First-principles data

Calculations on a B atom (bonded to 3 F, and to O of the surface) of intact adsorbed BF3 on Si0.5Ge0.5(100) with all dimers as OH–Si–Ge–H, alternating in orientation along the row (coverage 0.82 per nm²) with PBEsol ΔSCF on r2SCAN+rVV10 geometries (remark: its lab check passed, but had no case like this; one random arrangement of the alloy) yield a binding energy E_b of the boron 1s level with respect to the vacuum level of the surface without adsorbates (calibrated to one measured line) of 198.96 eV.
Calculations on a B atom (in B2H5; bonded to 4 H and B) of the adsorbed product of the step B2H6 → H* + B2H5* (B2H6 dissociates at its B-H bond) on Mo(110) (clean surface) (coverage 0.89 per nm²) with r2SCAN ΔSCF on r2SCAN+rVV10 geometries (remark: its lab check passed, but had no case like this; the product may have lower forms) yield a BE(B 1s) relative to the Fermi edge with single-line experimental calibration of 188.56 eV.
Calculations on an added B atom (bonded to 1 O at 1.33 Å and 2 Si at 2.04 to 2.05 Å; 1.1 Å into the Si from the interface) at a Si dangling bond (backed by two Si and one O) with B in place of the Si (charge 0; 1.1 Å into the Si from the interface) in a stack of HfO2 on (001) silicon with HSE06 ΔSCF (remark: atoms' shifts narrowly missed their lab check; one small model of the interface) yield a B 1s BE (vs. Si VBM, calibrated to one measured peak) of 189.45 eV.
With r2SCAN ΔSCF on r2SCAN+rVV10 geometries, we obtain for a B atom (in B2H6; bonded to 3 H, and to O of the surface) of reacted B2H6 (rearranged) on fluorinated w-ZnO(10-10), 11.9 F nm⁻² (coverage 0.75 per nm²) (remark: its lab check passed, but had no case like this; the surface is metastable, as it has a lower form; other products may be lower) a binding energy E_b of the boron 1s level with respect to the vacuum level of the surface without adsorbates (calibrated to one measured line) of 196.66 eV.
With r2SCAN ΔSCF on r2SCAN+rVV10 geometries, we obtain for a B atom (bonded to 3 F, and to O of the surface) of intact adsorbed BF3 on bare anatase-phase TiO2 (101) substrate (coverage 0.86 per nm²) (remark: its lab check passed, but had no case like this) a binding energy E_b of the boron 1s level with respect to the vacuum level of the surface without adsorbates (calibrated to one measured line) of 199.05 eV.
Calculations on a B atom (bonded to 3 F, and to N of the surface) of intact adsorbed BF3 on TaN(100) (cubic, clean, distorted) (coverage 0.65 per nm²) with r2SCAN ΔSCF on r2SCAN+rVV10 geometries (remark: its lab check passed, but had no case like this; the thin slab distorts; the surface is metastable, as it has a lower form; the slab is probably too thin, so it may be 0.4 eV off) yield a BE(B 1s) relative to the Fermi edge with single-line experimental calibration of 194.34 eV.